Computed values

At the the study of doping limits (r²SCAN+rVV10, against HSE06's band edges) level, mercury cadmium zinc selenide (Hg$_{2}$Cd$_{2}$ZnSe$_{5}$) (No. 119) shows a n-type doping limit below the conduction-band bottom of -0.48 eV, a p-type doping limit above the valence-band top of -0.05 eV and a lower doping limit of -0.48 eV. According to the study of doping limits (r²SCAN+rVV10, against HSE06's band edges), calcium zinc oxide (Ca$_{4}$ZnO$_{5}$) (No. 79) has a n-type doping limit below the conduction-band bottom of 1.28 eV and a p-type doping limit above the valence-band top of 0.58 eV.